{"formula": "chalcopyrite CuGaSe2", "sg": "I-42d", "experimental value": "formation enthalpy -316.6 kJ/mol", "xc": "DFT-LDA", "remark": "doubtful: it includes the strain energy of another functional's geometry", "formation energy [eV per atom]": -0.43}
{"formula": "delta′-NbN", "case": "molybdenum-on-niobium substitution, sublattice concentration 1/18", "xc": "PET-MAD-S 1.6 (machine-learned potential)", "substitution energy [eV]": 2.13}
{"formula": "Ga2AlAs3", "sg": "Imm2", "case": "(010)-oriented surface, d_slab = 12.1 Å", "xc": "HSE06@PBE", "calculated smallest direct gap [eV]": 1.980}
{"formula": "Ga2Al3P5", "sg": "Cm", "case": "tin-on-gallium substitution, sublattice concentration 1/6", "xc": "MS2", "remark": "doubtful: it includes the strain energy of another functional's geometry", "substitution energy [eV]": 1.82}